Calculated properties

Within mBEEF, IrSiP in Pmn21 (ε_biax = +1.5% in the (010) plane, all other strains zero) is found to have a computed Eg of 0.21 eV.